Q: What does GAM give for Y2AlFeI2 (Cm)?
A: The magnetic moment is 0.24 Bohr magnetons per atom.

Q: What does SOGGA give for Ta4CoIr5Al6 (I-42m)?
A: The magnetic moment is 0.07 Bohr magnetons per atom.